Simulation summary

1. gaseous IrI2: ωB97M-V//PBE0-D3(BJ) (remark: spin-orbit coupling is treated only roughly) electronic ground-state spin multiplicity 4
2. gaseous MoBr2(CO)⁻, anion of: dibromo(carbonyl)molybdenum: ωB97M-V//ωB97X-D3(BJ) ground state multiplicity M 4
3. gaseous Ru(cod)(CO)2⁺, cation of: dicarbonyl(1,5-cyclooctadiene)ruthenium: ωB97M-V//ωB97X-D3(BJ) ground state multiplicity M 2
4. gaseous RhOI2⁺, rearranged, cation of: diiodooxorhodium: ωB97M-V//ωB97X-D3(BJ) ground state multiplicity M 3
5. gaseous GaH(NH2)⁻, anion of: amidohydridogallium: ωB97M-V//ωB97X-D3(BJ) ground state multiplicity M 1
6. gaseous NbMe, name: methylniobium: ωB97M-V//ωB97X-D3(BJ) ground state multiplicity M 5
7. gaseous VOBr⁺, cation of: bromooxovanadium: ωB97M-V//ωB97X-D3(BJ) ground state multiplicity M 2
8. gaseous MnBr(CO)2⁺, cation of: bromodicarbonylmanganese: ωB97M-V//ωB97X-D3(BJ) ground state multiplicity M 6
9. gaseous RhF3, name: rhodium trifluoride: ωB97M-V//ωB97X-D3(BJ) ground state multiplicity M 3
10. gaseous Rh(hfac)⁻, anion of: (hexafluoroacetylacetonato)rhodium: ωB97M-V//ωB97X-D3(BJ) (remark: spin-contaminated) ground state multiplicity M 2
11. gaseous TiCl2I⁻, anion of: dichloroiodotitanium: ωB97M-V//ωB97X-D3(BJ) ground state multiplicity M 3
12. gaseous CoCp(NH3), name: ammine(cyclopentadienyl)cobalt: ωB97M-V//ωB97X-D3(BJ) ground state multiplicity M 3
13. gaseous TaCl⁺, cation of: tantalum monochloride: ωB97M-V//ωB97X-D3(BJ) ground state multiplicity M 4
14. gaseous Mg(OMe)⁻, anion of: methoxomagnesium: ωB97M-V//ωB97X-D3(BJ) ground state multiplicity M 1
15. gaseous Si(CH2)(CH3)2(NHSi(CH3)3): ωB97M-V//ωB97X-D3(BJ) multiplicity of the most stable spin state 2
16. gaseous Mo(O2CH)⁺, cation of: (formato)molybdenum: ωB97M-V//ωB97X-D3(BJ) ground state multiplicity M 5
17. gaseous LaCp2⁻, anion of: bis(cyclopentadienyl)lanthanum: ωB97M-V//ωB97X-D3(BJ) (remark: a ground state's spin is unsure; spin-contaminated) ground state multiplicity M 1
18. gaseous WHF2⁻, anion of: difluorohydridotungsten: ωB97M-V//ωB97X-D3(BJ) (remark: a ground state's spin is unsure) ground state multiplicity M 3
19. gaseous W(OH)4, name: tetrahydroxotungsten: ωB97M-V//ωB97X-D3(BJ) ground state multiplicity M 1
20. gaseous InMe(OH2), name: aqua(methyl)indium: ωB97M-V//ωB97X-D3(BJ) ground state multiplicity M 1
21. gaseous Rh(CNMe)⁻, anion of: (methyl isocyanide)rhodium: ωB97M-V//ωB97X-D3(BJ) ground state multiplicity M 1
22. gaseous CoClBr⁺, cation of: bromochlorocobalt: ωB97M-V//ωB97X-D3(BJ) ground state multiplicity M 5
23. gaseous IrCl3(OH)⁺, cation of: trichloro(hydroxo)iridium: ωB97M-V//ωB97X-D3(BJ) ground state multiplicity M 1
24. gaseous IrFCl3⁻, anion of: trichlorofluoroiridium: ωB97M-V//ωB97X-D3(BJ) ground state multiplicity M 3